Calculated properties

compound	symmetry	method	lightness (L*)	a*	CIE 1976 b* coordinate	C*_ab
BaMgPd2	R-3m, no. 166	r²SCAN	71	3	1	3
BaMg2Zn9	R-3m, no. 166	r²SCAN	89	-1	-2	2
Mg8NiIn5	I-4, no. 82	r²SCAN	92	0.00	0.00	0.00
Mg3Rh2Ag2	Cmmm, no. 65	r²SCAN	83	0.00	7	7
La4Rh3Au	Pmm2, no. 25	r²SCAN	79	-1	2	2
NiAuGa4	P4/mmm	r²SCAN	78	5	-5	7
ScNi5B2	Immm, no. 71	r²SCAN	83	0.00	4	4
Y3Zn2Si4	C2/m	r²SCAN	79	-1	6	7
LaInSn2	P4/mmm, no. 123	r²SCAN	86	1	3	4
HfOsP	P-62m, no. 189	r²SCAN	75	-1	-2	2
Pd3Si	C2/m	r²SCAN	82	0.00	5	5
Sr2LaMg	P4mm, no. 99	r²SCAN	81	-1	5	5
TiMnFeSi	F-43m, no. 216	r²SCAN	79	0.00	0.00	1
ZnInGa2	P21/m	r²SCAN	94	-1	-1	1
YAu3Ga2	C2/m, no. 12	r²SCAN	83	0.00	5	5
MgTi8S16	P-3m1, no. 164	r2SCAN+rVV10	69	-6	16	17
La6Pt13Al4	Im-3m, no. 229	r²SCAN	76	5	10	11
MgNi2Cu	I4/mmm, no. 139	r²SCAN	79	1	4	4
Hf5ZnBi3	P6_3/mcm, no. 193	r²SCAN	78	1	8	8
Mg2Pd8Si	Immm	r²SCAN	82	-1	5	6
Hf2SnC MAX phase	-	r²SCAN	74	1	-2	2
CaSc2Zr3N6	C2/m, no. 12	r²SCAN	33	23	-29	38
ScTaAl4	F-43m, no. 216	r²SCAN	82	-1	2	2
CaAlSi2	P-3m1	r²SCAN	71	-1	-4	4
ScMgZn	P-62m, no. 189	r²SCAN	83	-1	9	9
TiP	P63/mmc	r²SCAN	73	-4	2	5
La5Pt3Cu2Al15	I4mm, no. 107	r²SCAN	80	2	2	3
Y2Ni7Al12	P-6	r²SCAN	76	0.00	1	1
La2Ni3ZnSi4	P-4m2, no. 115	r²SCAN	72	3	-1	3
Y4PdAg	F-43m, no. 216	r²SCAN	80	-2	-3	4
LaCu2Zn	P6_3/mmc, no. 194	r²SCAN	81	0.00	7	7
LaRhSi2	Pnma, no. 62	r²SCAN	74	0.00	2	2